Computed values

With r2SCAN+SOC, we obtain for electrons in the conduction band of HfIn3F7 in Cm, no. 8 a thermopower at 600 K for a doping level of 1e+18 cm⁻³ of -607 μV/K, a thermopower at 600 K for a doping level of 1e+19 cm⁻³ of -410 μV/K, a thermopower at 600 K for a doping level of 1e+20 cm⁻³ of -216 μV/K and a thermopower at 600 K for a doping level of 1e+21 cm⁻³ of -68 μV/K. With r2SCAN+SOC, we obtain for hole transport in TiMgN2 in Pnma, no. 62 (remark: The undoped crystal's own electrons and holes change the coefficient by 10 μV/K or more up to 10¹⁸ per cm³ at 900 K, and the second set's often at heavier doping and lower temperature too. Those values hang on the gap, and on giving electrons and holes the same relaxation time. r2SCAN usually makes a gap too narrow. HSE06 gives these bands a gap of 1.65 eV) a thermopower at 600 K for a doping level of 1e+18 cm⁻³ of 492 μV/K, a thermopower at 600 K for a doping level of 1e+19 cm⁻³ of 297 μV/K and a thermopower at 600 K for a doping level of 1e+20 cm⁻³ of 125 μV/K. With HSE06+SOC, we obtain for hole transport in Ga4BaO7 in Pmn21, no. 31 a thermopower at 600 K for a doping level of 1e+18 cm⁻³ of 757 μV/K, a thermopower at 600 K for a doping level of 1e+19 cm⁻³ of 558 μV/K, a thermopower at 600 K for a doping level of 1e+20 cm⁻³ of 361 μV/K and a thermopower at 600 K for a doping level of 1e+21 cm⁻³ of 167 μV/K. With r2SCAN+SOC, we obtain for holes in MgAlON in Pca21 a thermopower at 600 K for a doping level of 1e+18 cm⁻³ of 695 μV/K, a thermopower at 600 K for a doping level of 1e+19 cm⁻³ of 497 μV/K, a thermopower at 600 K for a doping level of 1e+20 cm⁻³ of 299 μV/K and a thermopower at 600 K for a doping level of 1e+21 cm⁻³ of 110 μV/K. With HSE06+SOC, we obtain for hole transport in MgCs2H4 in I4/mmm, no. 139 a thermopower at 600 K for a doping level of 1e+18 cm⁻³ of 740 μV/K, a thermopower at 600 K for a doping level of 1e+19 cm⁻³ of 542 μV/K, a thermopower at 600 K for a doping level of 1e+20 cm⁻³ of 344 μV/K and a thermopower at 600 K for a doping level of 1e+21 cm⁻³ of 154 μV/K. Calculations on electrons in Ag2HgSnTe2S2 in C2 with HSE06+SOC yield a thermopower at 600 K for a doping level of 1e+18 cm⁻³ of -297 μV/K, a thermopower at 600 K for a doping level of 1e+19 cm⁻³ of -130 μV/K and a thermopower at 600 K for a doping level of 1e+20 cm⁻³ of -67 μV/K. Calculations on electrons in LuBi2O4I in P4/mmm with HSE06+SOC yield a thermopower at 600 K for a doping level of 1e+18 cm⁻³ of -420 μV/K, a thermopower at 600 K for a doping level of 1e+19 cm⁻³ of -228 μV/K and a thermopower at 600 K for a doping level of 1e+20 cm⁻³ of -79 μV/K. With HSE06+SOC, we obtain for hole transport in ordered Ba0.8Sr0.2O in I4/m, no. 87 a thermopower at 600 K for a doping level of 1e+18 cm⁻³ of 734 μV/K, a thermopower at 600 K for a doping level of 1e+19 cm⁻³ of 536 μV/K, a thermopower at 600 K for a doping level of 1e+20 cm⁻³ of 341 μV/K and a thermopower at 600 K for a doping level of 1e+21 cm⁻³ of 170 μV/K.